Simulation summary

Task: estimate the HSE06, on r²SCAN's cells result for Ba3As2S8 [C2].
Answer: HSE06 bandgap deformation potential dE_g/dlnV 3.12 eV and pressure coefficient of the HSE06 band gap -96.0 meV per GPa